DFT results

Compound; Case; Functional; Remark; Core-electron binding energy shift ΔCEBE of O 1s from the O mean in the defect-free film [eV]
am-InGaZnO₄; "O atom (neighbours Ga at 1.91 Å (which has 4 O), Ga at 1.98 Å (4 O), Zn at 2.15 Å (4 O), In at 2.20 Å (5 O); 3.62 Å from the defect) at an O vacancy holding one H (charge +1; as H on metal; the missing O was bonded to 1 In, 1 Ga and 2 Zn; nearest metals Ga at 1.9 Å, Zn at 2.3 Å, Zn at 2.4 Å, In at 2.5 Å and Zn at 3.2 Å)"; HSE06 ΔSCF on r2SCAN geometries; "not checked against measurements; a learned potential made the glass; without the cell's charged background, about 0.2 eV higher per unit of positive charge"; 1.02